DFT results

## monoclinic ReCuSr2N4 (P21/m)
r²SCAN results
copper electric field gradient (V_zz): 14.4 ×10²¹ V/m²
EFG asymmetry parameter η at the Cu site: 0.06
size of the Cu NMR quadrupolar coupling C_Q: 76.6 MHz
highest ν_NQR(Cu): 38.3 MHz
rhenium electric field gradient (V_zz): -4.24 ×10²¹ V/m²
EFG asymmetry parameter η at the Re site: 0.63

## tetragonal Rh4CoTi5 (P4/mmm)
r²SCAN results
computed E_g: 0.00 eV

## rhombohedral YSr2AsO6 (R-3)
r2SCAN shifted to the HSE06 gap results
refractive index at 589 nm (E ⊥ c): 1.92
c-axis refractive index at 589 nm: 1.90

## monoclinic Cu2TlO4 (C2/c)
r²SCAN results
effective mass m_n* for electrons 3° away from [10−1]: 0.68 m0
electron effective mass along b: 0.71 m0
electron effective mass at 22° from c*: 3.9 m0